First-principles data

* In₂P₂Sr(20-21) (P6₃/mmc): r²SCAN (remark: may be polar) surface formation energy 0.81 J/m^2